When the removal of one surface atom as AlCl3(g) on rearranged OH-bearing amorphous Al$_{2}$O$_{3}$ surface at an adsorbed HCl coverage of 5.4 nm⁻² (1.11 nm^2 surface supercell) is calculated with rev-vdW-DF2//r2SCAN+rVV10 (remark: not checked against measurements; a rebuilt layer, which a real surface needn't reach; an upper bound; one patch of a glass that a learned potential made), the energy required for removal at the least strongly held site found, any ligands being taken from the surface is 2.74 eV.
When the removal of one surface atom as H2O(g) on bare m-HfO$_{2}$(001) + 8.5 HCl(ads)/nm² in a rearranged geometry (1.05 nm^2 surface supercell) is calculated with RPBE//r2SCAN+rVV10 (remark: not checked against measurements; a rebuilt layer, which a real surface needn't reach; an upper bound), the energy required for removal at the least strongly held site found, any ligands being taken from the surface is 1.47 eV.
When the removal of one surface atom as RuBr2(g) on bare Ru(0001) following bromine adsorption, 11.9 × 10¹⁴ cm⁻² Br added (0.76 nm^2 surface supercell) is calculated with r2SCAN+rVV10 (remark: not checked against measurements; a rebuilt layer, which a real surface needn't reach; an upper bound), the energy required for removal at the least strongly held site found, any ligands being taken from the surface is 2.33 eV.
When the removal of one surface atom as AlF3(g) on AlN(10-10), with one F on each top Al and one H on each top N, after adsorbing 1.1 HF per nm² (0.93 nm² cell) is calculated with r2SCAN+rVV10 (remark: not checked against measurements; an upper bound), the energy required for removal at the least strongly held site found, any ligands being taken from the surface is 4.26 eV.
We ran RPBE//r2SCAN+rVV10 on the removal of one surface atom as TiCl4(g) on TiN(100) + 5.6 Cl/nm² (adsorbed on the bare surface) (0.71 nm^2 surface supercell) (remark: not checked against measurements; an upper bound) and found that its energy required for removal at the least strongly held site found, any ligands being taken from the surface is 2.94 eV.
When the removal of one surface atom as GeF4(g) on initially bare Si0.5Ge0.5(100), with buckled dimers (p(2×2)), after adsorbing 3.3 HF per nm² (1.23 nm^2 surface supercell) is calculated with rev-vdW-DF2//r2SCAN+rVV10 (remark: not checked against measurements; an upper bound; one random arrangement of the alloy), the energy required for removal at the least strongly held site found, any ligands being taken from the surface is 8.73 eV.
We ran RPBE//r2SCAN+rVV10 on the removal of one surface atom as SiF2(g) on Si(100)-(2×1), with one H on each dimer atom, after replacing 5.1 H per nm² by F (1.18 nm² cell) (remark: not checked against measurements; an upper bound) and found that its energy required for removal at the least strongly held site found, any ligands being taken from the surface is 3.77 eV.
We ran RPBE//r2SCAN+rVV10 on the removal of one surface atom as SiF4(g) on rearranged bare (0001) surface of β-Si$_{3}$N$_{4}$ after fluorine replaces 2.0 nitrogen atoms per square nanometer in a ratio of 3 F to one N (1.50 nm^2 surface supercell) (remark: not checked against measurements; a rebuilt layer, which a real surface needn't reach; an upper bound) and found that its energy required for removal at the least strongly held site found, any ligands being taken from the surface is 8.86 eV.
When the removal of one surface atom as H2O(g) on hydroxylated low-quartz SiO$_{2}$(0001) with 9.7 × 10^14 cm⁻² geminal silanols, after adsorbing 0.7 × 10^14 cm⁻² HCl (1.44 nm^2 surface supercell) is calculated with r2SCAN+rVV10 (remark: not checked against measurements; an upper bound), the energy required for removal at the least strongly held site found, any ligands being taken from the surface is 0.86 eV.
When the removal of one surface atom as AlBr(g) on initially bare Al(110), after adsorbing 2.2 Br per nm² (0.90 nm² cell) is calculated with rev-vdW-DF2//r2SCAN+rVV10 (remark: not checked against measurements; an upper bound), the energy required for removal at the least strongly held site found, any ligands being taken from the surface is 2.09 eV.
When the removal of one surface atom as Cu(g) on bare Cu(110) following hydrogen adsorption, 11.2 × 10¹⁴ cm⁻² H added (0.72 nm^2 surface supercell) is calculated with RPBE//r2SCAN+rVV10 (remark: not checked against measurements; an upper bound), the energy required for removal at the least strongly held site found, any ligands being taken from the surface is 3.43 eV.
We ran RPBE//r2SCAN+rVV10 on the removal of one surface atom as GaF3(g) on restructured clean β-Ga$_{2}$O$_{3}$(010) after a surface uptake of 15.3 HF nm⁻² (1.37 nm^2 surface supercell) (remark: not checked against measurements; a rebuilt layer, which a real surface needn't reach; an upper bound) and found that its energy required for removal at the least strongly held site found, any ligands being taken from the surface is 1.11 eV.
When the removal of one surface atom as AlO(g) on NiAl(110) + 4.3 O/nm² (adsorbed on the bare surface) (0.92 nm^2 surface supercell) is calculated with RPBE//r2SCAN+rVV10 (remark: not checked against measurements; an upper bound), the energy required for removal at the least strongly held site found, any ligands being taken from the surface is 5.97 eV.
When the removal of one surface atom as InF3(g) on hydroxylated bixbyite In2O3(111), with 3.4 bridging OH per nm², after adsorbing 4.5 HF per nm² (1.78 nm² cell) is calculated with HSE06//r2SCAN+rVV10 (remark: not checked against measurements; a rebuilt layer, which a real surface needn't reach; an upper bound), the energy required for removal at the least strongly held site found, any ligands being taken from the surface is 4.83 eV.
When the removal of one surface atom as AlO(g) on initially bare RuAl(110), after adsorbing 8.0 O per nm² (1.00 nm² cell) is calculated with rev-vdW-DF2//r2SCAN+rVV10 (remark: not checked against measurements; a rebuilt layer, which a real surface needn't reach; an upper bound; r2SCAN+rVV10's magnetism here may be an artefact), the energy required for removal at the least strongly held site found, any ligands being taken from the surface is 7.51 eV.
When the removal of one surface atom as CH4(g) on diamond(100)(2×1) + 15.8 H/nm², adsorbed on the bare symmetric-dimer surface (1.01 nm^2 surface supercell) is calculated with r2SCAN+rVV10 (remark: not checked against measurements; an upper bound; r2SCAN+rVV10's magnetism here may be an artefact), the energy required for removal at the least strongly held site found, any ligands being taken from the surface is 8.74 eV.
We ran RPBE//r2SCAN+rVV10 on the removal of one surface atom as TiBr4(g) on pristine rutile TiO$_{2}$(110) after substitution of 2 Br for each of 5.2 O/nm² (1.15 nm^2 surface supercell) (remark: not checked against measurements; a rebuilt layer, which a real surface needn't reach; an upper bound; sensitive to the slab's thickness) and found that its energy required for removal at the least strongly held site found, any ligands being taken from the surface is -1.07 eV.
When the removal of one surface atom as W(g) on bare W(110) following oxygen adsorption, 14.2 × 10¹⁴ cm⁻² O added (0.85 nm^2 surface supercell) is calculated with RPBE//r2SCAN+rVV10 (remark: not checked against measurements; an upper bound), the energy required for removal at the least strongly held site found, any ligands being taken from the surface is 9.96 eV.
We ran rev-vdW-DF2//r2SCAN+rVV10 on the removal of one surface atom as TaCl(g) on initially clean cubic TaN(100) after adsorption of 15.6 Cl atoms per nm² (0.77 nm^2 surface supercell) (remark: not checked against measurements; a rebuilt layer, which a real surface needn't reach; an upper bound; r2SCAN+rVV10's magnetism here may be an artefact; the slab may be too thin; the starting surface has a lower form) and found that its energy required for removal at the least strongly held site found, any ligands being taken from the surface is 8.10 eV.
When the removal of one surface atom as Ni(g) on pristine Ni(111) surface (0.62 nm^2 surface supercell) is calculated with r2SCAN+rVV10 (remark: not checked against measurements; an upper bound), the energy required for removal at the least strongly held site found, any ligands being taken from the surface is 6.13 eV.
We ran rev-vdW-DF2//r2SCAN+rVV10 on the removal of one surface atom as ZnBr2(g) on initially clean amorphous InGaZnO$_{4}$ with 1.7 O atoms per nm² each replaced by 2 Br (1.16 nm^2 surface supercell) (remark: not checked against measurements; an upper bound; one patch of a glass that a learned potential made) and found that its energy required for removal at the least strongly held site found, any ligands being taken from the surface is 2.69 eV.
We ran rev-vdW-DF2//r2SCAN+rVV10 on the removal of one surface atom as SF4(g) on monolayer MoS2, after adsorbing 5.7 F per nm² (1.40 nm² cell) (remark: not checked against measurements; a rebuilt layer, which a real surface needn't reach; an upper bound; its electronic state is in doubt) and found that its energy required for removal at the least strongly held site found, any ligands being taken from the surface is 2.04 eV.
When the removal of one surface atom as SiF(g) on 4H-SiC(0001), with one H on each top Si atom, after replacing 6.1 H per nm² by F (0.98 nm² cell) is calculated with rev-vdW-DF2//r2SCAN+rVV10 (remark: not checked against measurements; an upper bound; on the hexagonally stacked one of this polytype's two terraces), the energy required for removal at the least strongly held site found, any ligands being taken from the surface is 9.30 eV.
We ran r2SCAN+rVV10 on the removal of one surface atom as SnCl4(g) on initially bare rutile SnO2(110), after replacing 7.0 O per nm² by 2 Cl each (1.29 nm² cell) (remark: not checked against measurements; a rebuilt layer, which a real surface needn't reach; an upper bound; sensitive to the slab's thickness) and found that its energy required for removal at the least strongly held site found, any ligands being taken from the surface is 0.27 eV.
We ran rev-vdW-DF2//r2SCAN+rVV10 on the removal of one surface atom as Ir(g) on bare Ir(111) following sulfur adsorption, 5.2 × 10¹⁴ cm⁻² S added (0.76 nm^2 surface supercell) (remark: not checked against measurements; an upper bound) and found that its energy required for removal at the least strongly held site found, any ligands being taken from the surface is 9.40 eV.
We ran HSE06//r2SCAN+rVV10 on the removal of one surface atom as LaCl3(g) on restructured hydroxylated hexagonal La$_{2}$O$_{3}$(0001) carrying OH, following ligand exchange of 2.5 OH nm⁻² for Cl (1.20 nm^2 surface supercell) (remark: not checked against measurements; an upper bound) and found that its energy required for removal at the least strongly held site found, any ligands being taken from the surface is 6.12 eV.